We ran PBEsol on La3In2 (010) (space group Immm, no. 71) (11.1 Å film) and found that its work function is 4.0 eV.

We ran HSEsol on MgSc2N (11-20) (space group P63/mmc, no. 194) (4.8 Å film) and found that its work function is 3.3 eV.

When a (010) film of CrIrNi (about 8 Å thick (on the ordered crystal's own axes)) is calculated with HSE06, the work function is 5.2 eV.

We ran r2SCAN on Mg2Ir2Al (010) (space group Immm, no. 71) (8.3 Å film) and found that its work function is 4.0 eV.

When BaRh4Sn6 (001) (space group I-42m, no. 121) (14.4 Å film) is calculated with r2SCAN+SOC, the work function is 4.2 eV.

We ran PBEsol on Pd7AlGe2 (100) (space group I4/mmm, no. 139) (4.0 Å film) and found that its work function is 4.7 eV.

When Ti3PdAl2 (100) (space group Cmmm, no. 65) (9.5 Å film) is calculated with PBEsol, the work function is 4.1 eV.

When a film with its surfaces parallel to the (110) planes of HfFeRhAl (about 9 Å thick, with Tl for the outermost Al) is calculated with PBEsol, the work function is 4.3 eV.

When La2Ag2SiSn (11-20) (space group P3m1, no. 156) (9.3 Å film) is calculated with r2SCAN, the work function is 3.4 eV.

We ran r2SCAN on Ti3Cu4Si2 (10-10) (space group P-62m, no. 189) (5.2 Å film) and found that its work function is 3.7 eV.

We ran optB88-vdW on MgSc3Au2 (110) (space group P4/mmm, no. 123) (9.7 Å film) and found that its work function is 4.0 eV.

We ran PBEsol on the (001) surface of CaZnSn (space group Pnma) (11.9 Å film) and found that its work function is 2.8 eV.

When the (001) surface of FrVTe2 (space group C2/c) (8.5 Å film) is calculated with PBEsol, the work function is 3.9 eV.

When La2PdZn (110) (space group P21/m, no. 11) (10.6 Å film) is calculated with rev-vdW-DF2, the work function is 3.9 eV.

We ran PBEsol on the (010) surface of BaVS3 (space group Cmc21) (17.1 Å film) and found that its work function is 3.5 eV.

We ran r2SCAN+D3(BJ)-ATM+SOC on Sc3Se (001) (space group Cmcm, no. 63) (4.2 Å film) and found that its work function is 3.1 eV.